AgLa₄Se₇ (C2/m, No. 12) by TM -> electronic DOS in a window of about ±0.4 eV centered on the Fermi energy 0.076 states/eV per atom
Cu4NiSi2S7 (C2), at 6 GPa by PBEsol -> magnetic moment 0.1 Bohr magnetons per atom
Al₃Ni (Pmmm, No. 47), +1.6% biaxial strain in (001), no Poisson relaxation by r²SCAN -> electronic DOS in a window of about ±0.2 eV centered on the Fermi energy 0.393 states/eV per atom, average Fermi velocity 7.746 10⁵ m/s, total energy per atom referenced to zero strain 5.504 meV atom⁻¹, mean in-plane stress σ∥ (positive = tensile) 3.898 GPa
Co2Ti3O8 (C2/m) by PBEsol+DMFT -> largest long-lived d-shell local moment in the paramagnetic state 2.857 μB, maximum equal-time d-shell moment 2.889 μB
CaGeH₆ (R-3, No. 148) by WC -> theoretical E_gap 0.0 eV
Ag₂MgBaAs₂O₈ (P-3, No. 147) by PBEsol -> effective mass of electrons 0.33 m_0
NiPt₂Fe₃Mn₂ (Pmm2, No. 25), at 3 GPa by HSE06 (remark: not the ground state; doubtful: it relaxed to a cell whose proportions differ from the given one's by over 8%) -> theoretical E_gap 0.0 eV
SnS₂ (R-3m, No. 166), uniaxial strain ε = +1.2% along [1-100] by r²SCAN+D3(BJ) -> atomic volume 23 Å³/atom
SbGaO₃ (R3m, No. 160), in the unit cell of SbAlO₃ by HSE06 -> theoretical E_gap 4.3 eV
Re₂SSeTe₂ (P3m1, No. 156), in the unit cell of W₂SSeTe₂ by LDA -> electronic DOS in a window of about ±0.2 eV centered on the Fermi energy 0.866 states/eV per atom
Hg2Zn5Te7 (I-4m2) by MACE-MPA-0+D3(BJ) (machine-learned potential) (remark: without LO-TO splitting) -> highest optical phonon frequency at Γ 184 cm⁻¹
Hf9Ni11 (I4/m), at 2 GPa by r²SCAN+SOC -> electronic DOS in a window of about ±0.4 eV centered on the Fermi energy 0.598 states/eV per atom
V₂GeO₆ (C2/m, No. 12), spin polarization neglected by MS-B86bl (remark: doubtful: it includes the strain energy of another functional's geometry) -> total energy referenced to the ferromagnetically initialised calculation 260.4 meV per V atom
KCaBi (P4/nmm) by PBEsol -> ρ_calc 4.014 g/cm³, average nearest-neighbor distance ⟨dNN⟩ 3.317 Å, unit cell dimension a 5.339 Å, c 8.364 Å, average distance from the Ca site to its 4 nearest neighbors 3.193 Å
HgCd₅O₆ (C2/m, No. 12), +1.6% biaxial strain parallel to (001) by r²SCAN -> electronic DOS in a window of about ±0.4 eV centered on the Fermi energy 0.255 states/eV per atom, total energy per atom referenced to zero strain 3.973 meV atom⁻¹, mean in-plane stress σ∥ (positive = tensile) 3.022 GPa
SnHfO₄ (C2/m, No. 12) by PBEsol -> heat of formation -2.6 eV per atom
Y₄La₄Ba (I4/mmm, No. 139) by SevenNet-0 (machine-learned potential) -> modulus of rigidity (Hill average) 5.35 GPa, Hill-averaged Young's modulus 15.05 GPa, C11 34.41 GPa, C12 21.38 GPa, C13 23.81 GPa, C33 34.83 GPa
C₄H₂₀Al₄Cl₂P₂O₆ (P-1, No. 2) by rVV10 (remark: doubtful: the cell isn't fully relaxed) -> bulk modulus B 18 GPa
ScCa₃NSb₂ (Immm, No. 71), uniaxial strain ε = +1% along [010] by BEEF-vdW -> theoretical E_gap 0.0 eV
Al₂VTi₃N₂ (P-3m1, No. 164), P-3m1 ordered phase, 17% dissimilar pairs by r²SCAN -> heat of formation -1.2 eV per atom
thortveitite-type V₂Mn₂O₇, -2.4% biaxial strain in (001), no Poisson relaxation by GAM (remark: without LO-TO splitting) -> highest optical phonon frequency at Γ 845 cm⁻¹
AgKF₂ (Pmma, No. 51) by PBEsol -> directionally averaged hole effective mass (harmonic mean) 2.123 m_0
CsH₃Cu₂S₂O₁₀ (C2/m, No. 12) by PBEsol -> atomic volume 13 Å³/atom
AlRe₄W (F-43m, No. 216) by MACE-MPA-0 (machine-learned potential) -> longitudinal sound speed in the polycrystalline material 5.139 km/s, vt (polycrystal) 2.234 km/s, θD from elastic constants 300.4 K